Computed values

LAK on r²SCAN geometries predicts that a Ga atom (bonded to 4 O; 3.96 Å from the defect) at interstitial H (charge -1; as H on metal; nearest metals In at 1.9 Å, In at 2.1 Å, Ga at 3.1 Å, Zn at 3.3 Å and Zn at 3.5 Å) in InGaZnO4 (amorphous, low density, 5.24 g/cm³) (remark: such values missed their lab check; a learned potential made the glass; usually not the lowest form at this charge) has a ⁷¹Ga QCC (C_Q) of -13.2 MHz. transition-state theory on HSE06-D3(BJ)//r²SCAN+rVV10 predicts that the reaction [C6H4N3]* + HfCl4 → Cl* + [C6H4N3]HfCl3 at a full inhibitor layer of benzotriazole (bound by benzotriazole + NH2* → C6H4N3* + NH3; 3.4 per nm²) on a-Si3N4 surface bearing 4.3 NH2 groups and 4.3 NH groups per nm² (1.16 nm² cell, gas at 10 Pa) (remark: not checked against measurements; its edge-sharing tetrahedra may be unusually reactive; one patch of a glass that a learned potential made; the slab has a lower form; with estimated vibrations) has an Arrhenius activation energy of the surface reaction starting from the adsorbed state at 250 °C of 1.79 eV, a log10 of the surface reaction rate constant relative to the adsorbed state, k in s⁻¹, T = 250 °C of -6.5, a common logarithm of the rate coefficient for the reverse process (per second) at 250 °C of -1.9 and a lg of the reactive collision probability at the surface at 250 °C of -16.6.